First-principles data

crystal	case	method	remark	ΔE_vac vs. the unmodified surface (referenced to the potential deep in the slab) [eV]
silicon (111) surface, initially bare with a (2×2) adatom and rest-atom structure, with 10.4 × 10¹⁴ Br atoms/cm² adsorbed	surface area of 1.53 nm² per cell	HSE06//r2SCAN+rVV10	a rebuilt layer, which a real surface needn't reach; r2SCAN+rVV10 missed its lab check on level shifts	0.93
GaN(10-10) with one NH2 on each top Ga and one H on each top N, after adsorption of 1.0 HCl per nm²	surface area of 0.99 nm² per cell	rev-vdW-DF2//r2SCAN+rVV10	-	0.78